At the r2SCAN on HSE06 geometries level, C on Si's site in β-Si3N4 [P63/m] (charge +1, spin 1/2, about Cs symmetry, nucleus: N with 3 Si at 1.73 to 1.75 Å, 2.77 Å from the atom with the most spin, mean of 2 alike) (remark: in a test radical the isotropic part was over 25% off the all-electron value) shows a ¹⁴N isotropic hyperfine coupling constant of 8.26 MHz and a nitrogen-14 anisotropic hyperfine parameter (A∥ − a)/2 of 4.43 MHz.
According to DD-PBE0 on HSE06 geometries, interstitial N in wurtzite GaN [P6$_{3}$mc, #186] (charge +2, spin 1/2, about C1 symmetry, nucleus: N with 1 N at 1.18 Å and 2 Ga at 2.12 to 2.17 Å, part of the defect and with the most spin) has a ¹⁴N isotropic hyperfine coupling constant of 15.5 MHz, a nitrogen-14 anisotropic hyperfine parameter (A∥ − a)/2 of 30.9 MHz, a ¹⁴N quadrupole coupling constant e²qQ/h of 4.61 MHz and a ∫(ρ↑ − ρ↓) dV over the atom's Voronoi cell of 0.552 electrons.